First-principles data

formula & symmetry & system & theory & remark & result \\
\hline
NbN & Fm$\bar{3}$m & under [221] uniaxial tensile stress & PBEsol & in r2SCAN the structure is unstable, or nearly so, even before it's strained & true tensile stress σ at ε = 12.5% 18.7 GPa; true tensile stress σ at ε = 15% 25.1 GPa; true tensile stress σ at ε = 17.5% 32.2 GPa; true tensile stress σ at ε = 20% 38.9 GPa; true tensile stress σ at ε = 22.5% 44.9 GPa; true tensile stress σ at ε = 25% 49.9 GPa \\
SiC & P6$_{3}$mc & wurtzite, uniaxial tension along [10$\bar{1}$0], all other stress components relaxed & r²SCAN & - & true tensile stress σ at ε = 15% 53.7 GPa; true tensile stress σ at ε = 17.5% 55.4 GPa; true tensile stress σ at ε = 20% 54.0 GPa \\
Al$_{3}$Ir & P6$_{3}$/mmc & structure type Na$_{3}$As, tensile axis ∥ [10$\bar{1}$0], other σ$_{ij}$ = 0 & r²SCAN & - & true tensile stress σ at ε = 13.1% 12.3 GPa; true tensile stress σ at ε = 13.4% 9.74 GPa; true tensile stress σ at ε = 13.8% 8.85 GPa; true tensile stress σ at ε = 15% 3.44 GPa \\
Ru & P6$_{3}$/mmc & ordered alloy with W substituting for 1 of 16 Ru atoms, electrically neutral P$\bar{6}$m2 cell of Ru$_{15}$W, tensile test along [0001], fully relaxed apart from the imposed strain & r²SCAN & - & true tensile stress σ at ε = 11.9% 45.4 GPa; true tensile stress σ at ε = 12.5% 44.2 GPa; true tensile stress σ at ε = 12.8% 43.7 GPa; true tensile stress σ at ε = 13.1% 43.2 GPa; true tensile stress σ at ε = 13.4% 42.7 GPa; true tensile stress σ at ε = 13.8% 42.3 GPa \\